Simulation summary

CoHfCl6 [C2/c] was studied in r²SCAN+U+rVV10, where its exfoliation energy (E_exf) equals 12.0 meV/Å², its exfoliation energy per atom equals 50 meV/atom and its ionisation energy I of the free-standing layer equals 8.01 eV.
Within r2SCAN meta-GGA, a statistically disordered mixed crystal of TeO1.5S0.5 [P41212, No. 92] (remark: The cell didn't keep the structure that is given, since its atoms moved up to 1.8 Å from their sites, so its values are those of a distorted form) is found to have an atomic volume of 19.8 Å³ per atom.
Within r²SCAN with HSE06 band edges, a v_Hg center in monoclinic Cu2HgSnSeS3 [Cm, No. 8] is found to have a (0/1−) level relative to the valence band maximum of 0.20 eV, a (0/1−) level's depth below the conduction band minimum of 0.42 eV, a (1−/2−) level relative to the valence band maximum of 0.20 eV and a (1−/2−) level's depth below the conduction band minimum of 0.42 eV.
Within HSE06 hybrid DFT, a (011) slab of triclinic K2In2B2P4O16(OH)2 [P-1, No. 2] (O termination above K, from the bulk band edges) is found to have an electron affinity χ of 1.84 eV.